Calculated properties

With MACE-MPA-0 (machine-learned potential), we obtain for Cu4Ag2GaSn (space group Amm2) (-1% (010) biaxial strain) a strain energy per atom of 0.455 meV/atom and a mean in-plane stress σ_∥ (positive = tensile) of -0.487 GPa.

Calculations on LuNi2B2C (space group I4/mmm) (+3% (001) biaxial strain) with CHGNet 0.3.0 (machine-learned potential) yield a strain energy per atom of 9.904 meV/atom and a mean in-plane stress σ_∥ (positive = tensile) of 4.717 GPa.

With PBE+D3(BJ), we obtain for rutile SnO2 (space group P42/mnm) (+2% (001) biaxial strain) a strain energy per atom of 8.348 meV/atom and a mean in-plane stress σ_∥ (positive = tensile) of 5.307 GPa.

With PET-OMAD-S (machine-learned potential), we obtain for Na2TaNbO6 (space group R3) (+1% [0001] uniaxial strain, lateral dimensions fixed) a strain energy per atom of 0.777 meV/atom and a σ (uniaxial, tension positive) of 2.036 GPa.

With GFN1-xTB (tight binding), we obtain for Ti3VWC5 (space group R3m) (+1.5% shear, axes [0001] and [1-100]) a strain energy per atom of 1.069 meV/atom and a shear stress σ_s of 2.431 GPa.

With SevenNet-l3i5 (machine-learned potential), we obtain for BaAg2ZrTe4 (space group Cmm2) (+3% [100] uniaxial strain, lateral dimensions fixed) a strain energy per atom of 3.060 meV/atom and a σ (uniaxial, tension positive) of 0.955 GPa.

With LDA, we obtain for MgBeO2 (space group P3m1) (+1.5% uniaxial strain along [1-100]) a strain energy per atom of 0.959 meV/atom and a σ (uniaxial, tension positive) of 2.165 GPa.

Calculations on BaSrTi2O6 (space group I4mm) (+3% shear strain between [001] and [100]) with rigid-ion Morse (force field) (remark: doubtful) yield a strain energy per atom of 4.497 meV/atom and a shear stress σ_s of 3.853 GPa.

With LDA, we obtain for MoPb2 (space group P6422) (-2.25% [1-100] uniaxial strain, lateral dimensions fixed) a strain energy per atom of 5.798 meV/atom and a σ (uniaxial, tension positive) of -4.101 GPa.

Calculations on HfZrO4 (space group Pc) (+0.75% (010) biaxial strain) with MACE-MPA-0 (machine-learned potential) yield a strain energy per atom of 1.768 meV/atom and a mean in-plane stress σ_∥ (positive = tensile) of 3.268 GPa.

With PBEsol, we obtain for CdZn3Se3Te (space group Cm) (-3.6% uniaxial strain along [010], other dimensions held) a strain energy per atom of 9.783 meV/atom and a σ (uniaxial, tension positive) of -3.360 GPa.

Calculations on Cu6SnSi (space group Pmm2) (+1.2% uniaxial strain parallel to [010]) with PET-OMAD-S (machine-learned potential) yield a strain energy per atom of 0.331 meV/atom and a σ (uniaxial, tension positive) of 0.715 GPa.

With MACE-MPA-0 (machine-learned potential), we obtain for ScCu4In3O8 (space group C2/m) (+1.6% biaxial strain in the (001) plane, other dimensions held) a strain energy per atom of 6.514 meV/atom and a mean in-plane stress σ_∥ (positive = tensile) of 4.483 GPa.

With PBEsol, we obtain for Sc3InGaN5 (space group I4mm) (-1% uniaxial strain parallel to [001]) a strain energy per atom of 1.059 meV/atom and a σ (uniaxial, tension positive) of -2.855 GPa.

With Tersoff (force field), we obtain for SiGe11 (space group P3m1) (+0.75% uniaxial strain parallel to [11-20]) a strain energy per atom of 0.566 meV/atom and a σ (uniaxial, tension positive) of 1.078 GPa.

Calculations on L10 MgIn (biaxially strained by +2% in the (110) plane, cell otherwise fixed) with PET-OMat-S (machine-learned potential) (remark: doubtful: it relaxed to a cell whose proportions differ from the given one's by over 8%) yield a strain energy per atom of 5.004 meV/atom and a mean in-plane stress σ_∥ (positive = tensile) of 1.630 GPa.

With MACE-MPA-0 (machine-learned potential), we obtain for cochromite (CoCr2O4) (-0.8% (001) biaxial strain) a strain energy per atom of 0.972 meV/atom and a mean in-plane stress σ_∥ (positive = tensile) of -1.810 GPa.

With MACE-MPA-0 (machine-learned potential), we obtain for hexagonal ZnS (+1.2% (0001) biaxial strain) a strain energy per atom of 2.587 meV/atom and a mean in-plane stress σ_∥ (positive = tensile) of 1.670 GPa.

With SevenNet-0 (machine-learned potential), we obtain for RuCo3Si4 (space group R3) (-0.5% uniaxial strain parallel to [1-100]) a strain energy per atom of 0.168 meV/atom and a σ (uniaxial, tension positive) of -0.933 GPa.

Calculations on Rh2O3(III)-type In2O3 (+3% (001) biaxial strain) with PET-MAD-S 1.6 (machine-learned potential) yield a strain energy per atom of 17.21 meV/atom and a mean in-plane stress σ_∥ (positive = tensile) of 7.082 GPa.

Calculations on PdAu (space group R-3m) (+2.4% (0001) biaxial strain) with PET-MAD-S 1.6 (machine-learned potential) yield a strain energy per atom of 9.500 meV/atom and a mean in-plane stress σ_∥ (positive = tensile) of 3.733 GPa.

Calculations on CrHf4NbN6 (space group P-3m1) (+2.4% uniaxial strain parallel to [0001]) with PET-OMat-S (machine-learned potential) yield a strain energy per atom of 4.322 meV/atom and a σ (uniaxial, tension positive) of 5.172 GPa.

Calculations on a sheet of HfSnSe4 (+0.5% biaxial strain in its plane) with CHGNet 0.3.0 (machine-learned potential) yield a strain energy per atom of 0.155 meV/atom and an average in-plane stress (tensile positive) of 0.107 N/m.

Calculations on Pt2GeSi (space group Pmn21) (+2% (010) biaxial strain) with r2SCAN+SOC (remark: doubtful: it includes the strain energy of another functional's geometry) yield a strain energy per atom of 6.045 meV/atom.

Calculations on CoNi3GeSi3 (space group Pm) (+3% (010) biaxial strain) with GFN1-xTB (tight binding) (remark: doubtful: it relaxed to a cell whose proportions differ from the given one's by over 8%) yield a strain energy per atom of 8.364 meV/atom and a mean in-plane stress σ_∥ (positive = tensile) of 3.260 GPa.

With PET-OMAD-S+D3(BJ) (machine-learned potential), we obtain for Ca3PCl3 perovskite (+2.4% shear, axes [110] and [001]) a strain energy per atom of 0.972 meV/atom and a shear stress σ_s of 0.529 GPa.

With PET-MAD-S 1.6 (machine-learned potential), we obtain for CuPt-ordered Ga2PAs (+0.75% (0001) biaxial strain) a strain energy per atom of 1.194 meV/atom and a mean in-plane stress σ_∥ (positive = tensile) of 1.183 GPa.

With rigid-ion Morse (force field), we obtain for MnZnTi2O6 (space group R3) (+0.75% shear, axes [1-100] and [11-20]) a strain energy per atom of 0.179 meV/atom and a shear stress σ_s of 0.709 GPa.

Calculations on GaAl2N3 (space group Cmc21) (-0.8% (001) biaxial strain) with MACE-MPA-0 (machine-learned potential) yield a strain energy per atom of 1.903 meV/atom and a mean in-plane stress σ_∥ (positive = tensile) of -3.513 GPa.

Calculations on Hf2WTiO8 (space group C2/m) (+1.6% (010) biaxial strain) with PBE yield a strain energy per atom of 5.839 meV/atom and a mean in-plane stress σ_∥ (positive = tensile) of 5.292 GPa.

With PBE, we obtain for a nanosheet of GeBrI (in-plane strain: +1%, biaxial) a strain energy per atom of 0.979 meV/atom and an average in-plane stress (tensile positive) of 0.295 N/m.

Calculations on HfTi2V2N5 (space group R3m) (-0.8% (0001) biaxial strain) with SevenNet-l3i5 (machine-learned potential) yield a strain energy per atom of 1.745 meV/atom and a mean in-plane stress σ_∥ (positive = tensile) of -3.574 GPa.